r²SCAN on r²SCAN+rVV10 geometries predicts that a surface Ru atom (bonded to 9 Ru, and to N and Ti of the adsorbate; 0.1 Å above the adsorbate-free surface's top heavy atom; one of 2 alike) beside the adsorbed product of the step Ti(NMe2)4 → Ti(NMe2)3* + NMe2* on clean Ru(0001) surface (areal coverage of 0.99 per square nanometer) (remark: the product may have lower forms) has a Bader atomic charge q(Ru) in the electronic ground state of 0.02 e and a Q_Bader of Ru (final state, incl. core-hole charge) of -0.25 e.
LAK on r²SCAN geometries predicts that an O atom (bonded to 2 In and 1 Ga; to 3 In and 1 Ga without the defect; 2.29 Å from the defect) at an O vacancy (charge 0; the missing O was bonded to 1 In and 2 Ga; nearest metals Ga at 1.7 Å, In at 2.0 Å, Ga at 2.1 Å, Ga at 3.0 Å and Zn at 3.3 Å) in a-InGaZnO4 obtained at a quenching rate of 270 K ps⁻¹ (remark: such values missed their lab check; a learned potential made the glass) has a C_Q(¹⁷O) of 3.88 MHz.
PBE0-D3(BJ)//ωB97X-D3(BJ) predicts that the gas-phase DEA pathway of Ru(CO)2(PH3) with Ru(CO)(PH3)⁻ as the ionic fragment and CO as the neutral fragment (remark: not checked against measurements) has a thermochemical threshold at 0 K of 1.05 eV.
PBEsol gives Al-site Ni impurity at the edge dislocation (b = 1/2⟨110⟩) in aluminum (No. 225) (b = 1/2⟨110⟩, line direction ⟨112⟩, slip plane (111), defect spacing of 9.8 Å along the line) a Ni nearest-neighbour distance at the dislocation core of 2.54 angstrom, a Loewdin partial charge of the nickel atom at the dislocation core of 0.60 e, a distance of the lowest-energy site from the dislocation core centre of 3.7 angstrom and a ΔV/V (Voronoi) of its most favorable site in the clean core of -2.0 %.
HSE06 ΔSCF on r²SCAN+rVV10 geometries predicts that a surface Al atom (bonded to 5 O, and to O of the adsorbate; 1.9 Å below the adsorbate-free surface's top heavy atom) beside intact adsorbed SiMe3(OMe) on amorphous Al2O3 with 7.2 OH per nm² (coverage 0.90 per nm²) (remark: its lab check passed, but had no case like this; one small patch, and a learned potential made the glass; the surface is metastable, as it has a lower form; its calibration, in a metal, may not carry over) has an Al 2p3/2 binding energy (referenced to the vacuum level of the adsorbate-free surface, calibrated to one measured line) of 79.91 eV.
harmonic transition-state theory on rev-vdW-DF2 predicts that CH4* dissociation to CH3* + H* on the NiAl(110) surface exposing both Al and Ni (remark: this method missed its lab check on barriers) has a log10 k_fwd (s⁻¹) at 200 °C of -2.3, a log10 k_fwd (s⁻¹) at 300 °C of 0.0, a log10 k_fwd (s⁻¹) at 400 °C of 1.6, a log10 kb (s⁻¹ per site, unit coverages) at 300 °C of 6.8 and a log₁₀ of the surface reaction probability per collision from the gas phase at 300 °C of -11.7.
r²SCAN-D4/SMD//B3LYP-D4 with no outer waters and a literature proton hydration energy gives the dissociation of [Co(C2HO4)(H2O)5]⁺ into [Co(C2O4)(H2O)4], H2O and H⁺ in water (ligand, in any protonation state: oxalate) (remark: the same calculation in ωB97M-V/SMD missed its lab check; the method's mean absolute error on like measurements is 4.0 log units) an acidity constant pK_a at 25 °C of -2.2.
r²SCAN on HSE06 geometries predicts that the carbon–vacancy complex (C_{N}–V_{N}) in disilicon dinitride oxide (No. 36) (charge +3, spin 1/2, about C1 symmetry, nucleus: Si with 1 O at 1.56 Å, 1 N at 1.64 Å and 1 C at 1.75 Å, 1.75 Å from the atom with the most spin) (remark: the isotropic part lacks core polarization) has an isotropic hyperfine constant a(²⁹Si) of 57.5 MHz and an axial component b of the ²⁹Si hyperfine tensor (A∥ = a + 2b) of -2.51 MHz.
HSE06 gives an O vacancy near the interface of monoclinic HfO2(001) on amorphous SiO2 (5.9 Å into the monoclinic HfO2 from interface 1, total charge 0, reaction: among the atoms of the O vacancy + H2, a step that breaks Hf-H, Hf-H and Hf-H and forms Hf-H and Hf-H) (remark: one path at one site in one model; a more direct path may be much lower; not checked against measurements) a forward energy barrier of 0.25 eV and an activation energy for the reverse reaction, Ea,r of 0.14 eV.
r2SCAN predicts that a single Ru impurity in carbon-doped silicon oxide (SiCOH) with 25% CH2 bridging (net charge +1, Fermi energy at midgap, cell average over ground-state sites) (remark: not checked against measurements; the glass is a bond-switching model) has an E_sol (ref. bulk Ru) of 5.11 eV and a dissolution energy with respect to a free Ru atom of -1.16 eV.
transition-state theory on optB88-vdW//r²SCAN+rVV10 gives bis(acetylacetonato)dicarbonylruthenium adsorbed on amorphous MoO3 surface bearing 4.1 OH groups per square nanometer, a model of the native oxide on Mo metal (1.46 nm² periodic slab, gas held at 10 Pa) (remark: not checked against measurements; one patch of a glass that a learned potential made) a log10 θ_mol,eq (fractional, non-reactive) at 250 °C of -3.5.
PBEsol on HSE06 geometries predicts that a hydrogen interstitial (H_{i}) in gallium(III) nitride (charge 0, spin 1/2, about C3v symmetry, nucleus: Ga with 4 N at 1.95 Å, 3.97 Å from the atom with the most spin, mean of 3 alike) (remark: this charge is never the stable one) has a ⁶⁹Ga quadrupole coupling constant of 1.64 MHz and an integrated spin magnetization in the atom's Voronoi volume of 0.003 electrons.
r²SCAN+rVV10 on rescaled rev-vdW-DF2 geometries gives Ir substituting for one Si atom at a depth of 4.5 Å in Si-terminated CoSi2(111) (remark: the same calculation in rev-vdW-DF2 missed its lab check on pure metals; the thin clean slab is slightly more stable with its upper planes slid) an Ir_Si defect formation energy with chemical potentials from solid Ir and solid Si of 0.38 eV and a ΔE_seg (this site minus the equivalent site at 6.1 Å depth) of -0.03 eV.
r²SCAN+rVV10 gives the reaction BuSH → SBu* + H* (by S-H scission, opening one of the surface's Si-N bonds; BuSH = butanethiol) on β-Si3N4(0001) with 6.0 OH and 6.0 NH per nm² (1.50 nm² cell) (remark: the slab has a lower form) a dTS(H–N) of the bond formed in the reaction of 1.03 angstrom, a dTS(S–Si) of the bond formed in the reaction of 2.99 angstrom, a S–H separation at the saddle point for the bond that breaks of 2.68 angstrom, a N–Si separation at the saddle point for the bond that breaks of 1.93 angstrom and a lower bound on the imaginary frequency of the transition state of 109 cm-1.
HSE06 gives the magnesium–tin complex (Mg_{Si}–Sn_{Si}) in low quartz (silicon dioxide) (net spin moment: 0 μB for charge 0, 1 μB for charge -1) (remark: it has rearranged away from the named sites; a lower electronic state was found; the carrier moves to other atoms on the way, and a lower barrier may exist; one vibration describes it poorly; such barriers missed their lab check, and real ones can be far lower) a classical barrier to electron trapping by the defect in charge state 0, from configuration-coordinate curves of 0.30 eV and an activation barrier for capture of an electron at charge 0, Marcus model of 0.08 eV.
optB88-vdW//rev-vdW-DF2 gives SiBr2CH3/t-MoSi2(112) (Si-terminated) (remark: the same calculation in rev-vdW-DF2 missed its lab check; some starts fell apart, so it may be short-lived) an E_f (vs. CH4(g), SiH4(g), HBr(g), H2(g)) of -2.76 eV.